Calculated properties

Q: What does r2SCAN+rVV10 give for Na2PdC2 [P-3m1]?
A: The G is 22 GPa and the Young's modulus (Y) is 57 GPa.

Task: estimate the r2SCAN+rVV10 result for InSe2 [C2/m].
Answer: formation energy from the elements -0.51 eV per atom

Task: estimate the r²SCAN result for Ni4Pt4Si8H [Cm] (without spin polarization).
Answer: mean atomic volume 12.9 A^3/atom

Q: What does r²SCAN give for Ac2S3(013) surface [Pnma]?
A: The χ (semilocal DFT) is 3.10 eV and the ionization potential (semilocal DFT) is 4.62 eV.

Task: estimate the r²SCAN result for Cr3Ir2Au2 [P4/mmm].
Answer: bulk elastic modulus 179 GPa

Task: estimate the r²SCAN result for NiPt [P63/mmc].
Answer: density 15.88 g/cc, signed distance to the hull of all other phases (positive above) 103 meV atom⁻¹, cohesive energy 5.20 eV per atom and D(EF) 1.62 per eV per atom

Q: What does r²SCAN give for MgO [P63/mmc]?
A: The G is 127 GPa and the Young's modulus (Y) is 303 GPa.
As measured, MgO (Fm-3m) has a shear modulus of 128 GPa (recommended reference value G0, fully dense) and a Young's modulus of 310 GPa (ceramic, typical value).

Task: estimate the r2SCAN+rVV10 result for LaGaN(101) surface [Cmcm].
Answer: electron work function 2.93 eV